First-principles data

formula  case  functional  remark  result
initially unpassivated copper (110) surface with bromine adsorbed to an areal density of 8.4 atoms/nm²  removal of one surface atom as Cu(g), 0.72 nm² cell  RPBE//r²SCAN+rVV10  not checked against measurements; an upper bound  energy of removal at the most favourable site found, using surface ligands where any are needed 2.98 eV
a-InGaZnO$_{4}$  O atom (bonded to 2 In and 1 Ga; 3.54 Å from the defect) at an O vacancy holding one H (charge +1; as H on metal; the missing O was bonded to 2 In and 1 Zn; nearest metals In at 2.0 Å, In at 2.2 Å, Zn at 2.6 Å, Ga at 3.4 Å and Ga at 3.6 Å)  LAK on r²SCAN geometries  such values missed their lab check; a learned potential made the glass; includes a lasting rearrangement of the glass  ¹⁷O quadrupolar coupling constant C_Q 5.19 MHz